First-principles data

[r2SCAN+U] WBi2Li4O10 in Pc: computed band-gap energy = 1.70 eV
[r2SCAN, harmonic] Al4Nb2La in I4/mmm: r2SCAN wavenumber of the lowest Γ-point optical phonon (negative when imaginary) = 119 cm-1, max. phonon frequency at q = 0 (r2SCAN, without NAC) = 339 cm-1, ω_min at cell-doubling q-points (r2SCAN, negative if imaginary) = 42 cm-1, largest-magnitude imaginary frequency in the r2SCAN phonon spectrum (shown as negative, 0 if none) = 0 cm-1, phonon cutoff frequency from r2SCAN = 343 cm-1, average phonon frequency (r2SCAN) = 203 cm-1
[derived from a search for surface states (r2SCAN)] Al2ZnMgGeTe3 in Pc: fraction of the bulk semilocal band gap retained at the surface = 96 %
[r2SCAN+rVV10] La32BTe23 in I-4, (001) surface: specific surface energy = 0.96 J m⁻²
[r2SCAN+rVV10] PbLa3Sb4Se4S8 in P1, (100) surface: specific surface energy = 0.42 J m⁻²
[r2SCANh] Ca2PdSe in R-3m: computed Eg^dir = 0.80 eV, computed band gap in the presence of spin-orbit coupling = 0.79 eV, ρ = 4.28 g/cm^3, signed distance to the hull of all other phases (positive above) = 160 meV/atom
[r2SCAN] Th2CeC6 in C2/c: shear modulus of elasticity = 47 GPa, elastic modulus = 122 GPa
[r2SCAN] Al2Si2O7 in C2/m: electronic dielectric permittivity εel (r2SCAN meta-GGA) = 2.89